compound & system & functional & remark & C_Q(¹¹⁵In) [MHz] \\
\hline
amorphous indium-zinc oxide (2:1 In:Zn) & In atom (bonded to 5 O; 3.06 Å from the defect) at interstitial H (charge -1; as a hydroxyl; nearest metals Zn at 2.4 Å, Zn at 2.5 Å, In at 2.7 Å, In at 2.8 Å and In at 3.0 Å) & HSE06 on r2SCAN geometries & such values missed their lab check, which had only other elements; a learned potential made the glass; metals trap two of the electrons, and in HSE06 such forms are almost never as stable as charge +1; includes a lasting rearrangement of the glass & 295 \\